crystal, symmetry, system, theory, remark, result
tetragonal Pt3Al, No. 127, "Zn(Pt) defect (site 2 of 3), site fraction 1/24", OFR2, -, density of states N(E) averaged over approximately EF ± 0.4 eV 0.458 states/eV per atom
Rb2CdSbH, No. 11, "Al(Cd) defect, site fraction 1/6", PBEsol, doubtful: it relaxed to a cell whose proportions differ from the given one's by over 8%, net spin magnetization integrated over the cell 1 μ_B; maximum spin magnetic moment on a single atom 0.045 μ_B
InGa2Al2BAs6, No. 8, -, HSE06, -, formation energy from the elements -0.33 eV atom⁻¹
ordered Sn0.0625Ge0.9375, No. 38, "neutral Va(Ge) defect (site 9 of 11), periodic cell with 32 atoms", r²SCAN, -, mean radial displacement of the defect's first coordination shell (positive outward) -0.183 Å; largest atomic shift in the host crystal 0.217 Å
W3Mo2, R-3m, "(0001) surface, 9.1 Å film", MS-PBEl, -, WF 4.01 eV
scandium thiophosphate, -, "Sn(Sc) defect in a sheet, site fraction 1/6", LDA, doubtful, electron affinity χ 5.70 eV
RbLaS2, No. 166, "neutral Va(S) defect, periodic cell with 28 atoms", LDA, "doubtful: the moment doesn't fit the electron count, so bands are partly filled on this k-mesh", net spin magnetization integrated over the cell 0.750 μ_B; maximum spin magnetic moment on a single atom 0.042 μ_B
YbRu2Si2, No. 139, "neutral Va(Ru) defect, 25-atom cell, chemical potentials of the pure elements", revTPSS, doubtful: it includes the strain energy of another functional's geometry, defect formation energy 2.58 eV